Computed values

Ba2Zr6O13 [C2/m, No. 12] by hybrid DFT (HSE06) -> average DOS within approximately ±0.4 eV of the Fermi level 0.072 states/eV per atom